| Crystal | Symmetry | Functional | Remark | Result |
|---|---|---|---|---|
| Cu6Zn3As4S12 | R3 | r²SCAN with HSE06 band edges | - | p-type doping limit above the VBM -0.11 eV; n-type doping limit below the CBM 1.35 eV |
| AuAsO4 | C2/c | r²SCAN with HSE06 band edges | - | p-type doping limit above the VBM 0.46 eV |
| zincblende gallium(III) nitride | - | r²SCAN with HSE06 band edges | - | p-type doping limit above the VBM 0.06 eV; n-type doping limit below the CBM -1.53 eV |
| Ge4Se3S | P-1 | r²SCAN+rVV10 with HSE06 band edges | - | p-type doping limit above the VBM -0.30 eV; n-type doping limit below the CBM 0.57 eV |
| ZnMg$_{5}$O$_{6}$ | C2/m, monoclinic | r²SCAN with HSE06 band edges | only lower bounds | p-type doping limit above the VBM 0.15 eV; n-type doping limit below the CBM 1.36 eV |
| Sc$_{2}$BaSi$_{3}$O$_{10}$ | P2$_{1}$/m, monoclinic | r²SCAN with HSE06 band edges | only lower bounds | p-type doping limit above the VBM 1.48 eV; n-type doping limit below the CBM 1.07 eV |
| BaTe$_{2}$O$_{6}$ | Cmcm, orthorhombic | r²SCAN with HSE06 band edges | - | p-type doping limit above the VBM 1.02 eV; n-type doping limit below the CBM 0.71 eV |
| low-temperature germanium(IV) sulfide | Fdd2, orthorhombic | r²SCAN+rVV10 with HSE06 band edges | - | p-type doping limit above the VBM 0.40 eV |
| scandium carbodiimide | R$\bar{3}$c, rhombohedral | r²SCAN with HSE06 band edges | - | p-type doping limit above the VBM 1.84 eV; n-type doping limit below the CBM 0.73 eV |
| collinsite (Ca$_{2}$Mg(PO$_{4}$)$_{2}$·2H$_{2}$O) | - | r²SCAN with HSE06 band edges | only lower bounds | p-type doping limit above the VBM 1.58 eV; n-type doping limit below the CBM 3.31 eV |
| MgPdPt2O6 | Cmmm | r²SCAN with HSE06 band edges | only lower bounds | p-type doping limit above the VBM -0.30 eV; n-type doping limit below the CBM 0.68 eV |
| Sb$_{4}$P$_{6}$Se$_{18}$ | P2$_{1}$/c, monoclinic | r²SCAN+rVV10 with HSE06 band edges | - | p-type doping limit above the VBM 0.54 eV |
| SnHf$_{3}$Sr$_{4}$O$_{12}$ | P$\bar{1}$, triclinic | r²SCAN with HSE06 band edges | - | p-type doping limit above the VBM 0.92 eV; n-type doping limit below the CBM 1.46 eV |
| ZnCd$_{2}$MgTe$_{4}$ | I$\bar{4}$, tetragonal | r²SCAN+rVV10 with HSE06 band edges | - | p-type doping limit above the VBM -0.06 eV; n-type doping limit below the CBM 0.08 eV |
| BeCd$_{3}$Te$_{4}$ | P$\bar{4}$3m, cubic | r²SCAN+rVV10 with HSE06 band edges | - | p-type doping limit above the VBM -0.40 eV; n-type doping limit below the CBM 0.37 eV |
| Ga$_{2}$AgAsSe$_{2}$ | I$\bar{4}$m2, tetragonal | r²SCAN+rVV10 with HSE06 band edges | - | p-type doping limit above the VBM 0.05 eV; n-type doping limit below the CBM 0.18 eV |